DFT results

- Ba₂LaRu₆Sb₆ [Fmmm]: PET-OMAD-S (machine-learned potential) bulk modulus 88 GPa